First-principles data

## Pt-Ag compound Pt₃Ag (Cmmm, no. 65), ε_[001] = -1.5%, uniaxial
DFT (r2SCAN) results
remark: doubtful
mean Fermi velocity ⟨v_F⟩: 5.060 10⁵ m/s

## cadmium titanium antimonide (CdTiSb₂) (P3m1, no. 156)
DFT (PBE) results
mean Fermi velocity ⟨v_F⟩: 2.095 10⁵ m/s

## CrP (P63/mmc)
DFT (PBEsol) results
remark: doubtful
mean Fermi velocity ⟨v_F⟩: 3.528 10⁵ m/s

## L10 NiCu (P4/mmm)
LDA (VWN) results
mean Fermi velocity ⟨v_F⟩: 2.972 10⁵ m/s
directionally averaged bare plasma frequency: 5.879 eV
Drude ħω_p (ab-plane component): 6.139 eV
Drude plasma energy ħω_p along the c axis: 5.322 eV
ρ_0λ averaged over transport directions: 6.617 10⁻¹⁶ Ω m²
ab-plane ρ × λ: 5.886 10⁻¹⁶ Ω m²

## CoPdO₂ delafossite, ε_[11-20] = -1.5%, uniaxial
DFT (PBEsol) results
mean Fermi velocity ⟨v_F⟩: 4.844 10⁵ m/s
strain energy: 2.070 meV per atom
σ_uniaxial (tensile > 0): -4.179 GPa

## Au3In (P-3m1)
DFT (r2SCAN) results
remark: doubtful
mean Fermi velocity ⟨v_F⟩: 8.724 10⁵ m/s

## dhcp copper
DFT (PBEsol) results
mean Fermi velocity ⟨v_F⟩: 9.753 10⁵ m/s

## SnCdS2 (P4/mmm)
LDA (VWN)+SOC results
remark: doubtful
mean Fermi velocity ⟨v_F⟩: 6.608 10⁵ m/s